Calculated properties

HSE06 ΔSCF on r2SCAN geometries gives the complex formed by a Ta atom occupying a Hf lattice site and a N atom occupying an O lattice site in m-HfO2 (charge 0, on the O site with 4 Hf at 2.14 to 2.25 Å, atom: Hf with 6 O at 2.04 to 2.27 Å and 1 N at 2.17 Å, 2.2 Å from the defect) (remark: such values missed their lab check, which had only other elements; the frozen core may make Hf's shifts 10 to 20% too large) a change in hafnium 4f binding energy from its perfect-crystal value of -0.33 eV.
r2SCAN+rVV10//rev-vdW-DF2 predicts that C2H4 adsorbed on η2-CuAl(001) terminated by Al and Cu (axes b < c < a) (remark: the same calculation in rev-vdW-DF2 missed its lab check) has a binding energy to the surface (negative if bound) of -1.38 eV and a reaction energy of formation from gaseous CH4 and gaseous H2 of 1.24 eV.
HSE06 on r2SCAN geometries predicts that an O atom (bonded to 3 Ga; 3.00 Å from the defect) at interstitial H (charge -1; as H on metal; nearest metals Ga at 1.5 Å, Ga at 1.9 Å, Ga at 2.8 Å, In at 3.0 Å and Ga at 3.1 Å) in amorphous indium gallium oxide with an atomic In:Ga ratio of 1:2 (remark: such values missed their lab check; a learned potential made the glass; usually not the lowest form at this charge) has a ¹⁷O quadrupolar coupling constant C_Q of 4.14 MHz.
r2SCAN+rVV10 gives a cluster of 3 antimony atoms on the ruthenium (0001) surface with a quarter monolayer of oxygen ordered (2×2) in hcp hollow sites (lowest-energy 2D structure, lying flat) (remark: the slab's magnetism may be an artefact) a smallest Sb-Sb separation within the cluster of 3.19 Å, a nearest-neighbor distance to a surface Ru atom of 2.62 Å, a net Bader charge of the cluster of 0.95 e, a Σm_Hirshfeld over the cluster atoms (spin only) of 0.0 μB and an E_adh, frozen free-cluster reference (positive = bound) of 8.49 eV.
r2SCAN+rVV10 gives the etch step (*Si)2(*SiI)SiI + Br(g) → (*Si)2SiIBr + *SiI• (Br• breaking the Si-Si dimer bond) on silicon (100)-(2×1) with a single iodine on each dimer atom (lateral cell area of 1.18 nm²) (remark: not checked against measurements; includes the strain of a crowded layer; without the halogen atom's spin-orbit coupling) an adsorption energy E_ads prior to reaction, with negative values for exothermic adsorption of -0.75 eV.
TASK gives extra O atom at an interstitial site near the amorphous Al2O3/amorphous InGaZnO4 interface (5.0 Å inside a-Al2O3 from interface 2, coordinated by 1 O (q = +2) or 3 Al (q = -2)) (remark: one site in one model; one charge is only metastable; the glass itself may hold the carrier; its depth differs with its charge; the same calculation in HSE06 missed its lab check) an E_t − E_v (+1/0), a-InGaZnO4 of 0.05 eV.
HSE06 on r2SCAN geometries gives Sb-doped GaN (P63mc, 2.78% of N sites substituted, 1.2×10²¹ cm⁻³) (periodic charge-neutral doping, pristine r2SCAN lattice constants, SOC not included) (remark: not checked against measurements) a calculated mean energy of the second-lowest Sb p level in the gap (above the valence band edge) of 1.32 eV, a calculated bottom of the second-lowest Sb p level in the gap (above the valence band edge) of 1.24 eV, a calculated top of the second-lowest Sb p level in the gap (above the valence band edge) of 1.44 eV, a filling of the second-lowest Sb p level in the gap of 100 % and a share on Sb of the second-lowest Sb p level in the gap of 39 %.
PBEsol on HSE06 geometries predicts that F on O's site next to Mg on Al's site in α-Al2O3 (space group R-3c) (charge -1, spin 1/2, about C1 symmetry, nucleus: Mg with 1 F at 1.94 Å and 5 O at 1.95 to 2.16 Å, part of the defect, 3.49 Å from the atom with the most spin) (remark: this charge is never the stable one; the isotropic part lacks core polarization) has an isotropic part of the ²⁵Mg hyperfine tensor of -12.7 MHz and an anisotropic ²⁵Mg hyperfine coupling constant b (A∥ = a + 2b) of -0.72 MHz.